Calculated properties

Calculations on an ordered monolayer of the phosphonic acid C4H11O3P (R-PO(OH)2 → RPO3H* + H*, R = butyl, H* on a surface anion) on bare RuO2(110) (2.55 molecules per nm², 1 per cell) with rev-vdW-DF2 (remark: this kind of calculation missed its lab check; r2SCAN+rVV10's magnetism here may be an artefact; such tilts were far too large; without spin, though the layer may be magnetic) yield a tilt angle of the tails relative to the surface normal of 89 °. Calculations on an ordered monolayer of the carboxylic acid C5H10O2 (R-COOH → RCOO* + ½ H2, R = butyl) on (111) face of bare iridium (3.93 molecules/nm², 1 per cell) with rev-vdW-DF2 (remark: this kind of calculation missed its lab check; such tilts were far too large) yield a tilt angle of the tails relative to the surface normal of 53 °. With rev-vdW-DF2, we obtain for an ordered monolayer of the sulfonic acid C12H26O3S (R-SO3H → RSO3* + ½ H2, R = dodecyl) on (111) face of bare silver (4.63 molecules/nm², 1 per cell) (remark: this kind of calculation missed its lab check; such tilts were far too large) a tilt angle of the tails relative to the surface normal of 37 °. With rev-vdW-DF2, we obtain for an ordered monolayer of the alkyne C10H18 (R-C≡CH → RCC* + ½ H2, R = octyl) on (111) face of bare nickel (4.81 molecules/nm², 1 per cell) (remark: this kind of calculation missed its lab check; such tilts were far too large) a tilt angle of the tails relative to the surface normal of 24 °. Calculations on an ordered monolayer of the alcohol C12H26O (R-OH → RO* + ½ H2, R = dodecyl) on (111) face of bare aluminum (3.63 molecules/nm², 1 per cell) with rev-vdW-DF2 (remark: this kind of calculation missed its lab check; such tilts were far too large) yield a tilt angle of the tails relative to the surface normal of 49 °. Calculations on an ordered monolayer of the carboxylic acid C9H18O2 (R-COOH → RCOO* + ½ H2, R = octyl) on bare Pt(111) (3.75 molecules per nm², 1 per cell) with rev-vdW-DF2 (remark: this kind of calculation missed its lab check; such tilts were far too large) yield a tilt angle of the tails relative to the surface normal of 50 °. Calculations on an ordered monolayer of the phosphonic acid C10H6F17O3P (R-PO(OH)2 → RPO3H* + ½ H2, R = 1H,1H,2H,2H-perfluorodecyl) on bare RuAl(110) surface (2.66 molecules/nm², 1 per cell) with rev-vdW-DF2 (remark: this kind of calculation missed its lab check; r2SCAN+rVV10's magnetism here may be an artefact; such tilts were far too large) yield a tilt angle of the tails relative to the surface normal of 47 °. Calculations on an ordered monolayer of the alcohol C8H18O (R-OH → RO* + ½ H2, R = octyl) on bare Rh(111) (5.36 molecules per nm², 1 per cell) with rev-vdW-DF2 (remark: this kind of calculation missed its lab check; such tilts were far too large) yield a tilt angle of the tails relative to the surface normal of 14 °. Calculations on an ordered monolayer of the carboxylic acid C12H24O2 (R-COOH → RCOO* + H*, R = undecyl, H* on a surface anion) on adsorbate-free wurtzite-structure ZnO(10-10) (2.98 molecules/nm², 1 per cell) with rev-vdW-DF2 (remark: this kind of calculation missed its lab check; such tilts were far too large) yield a tilt angle of the tails relative to the surface normal of 57 °.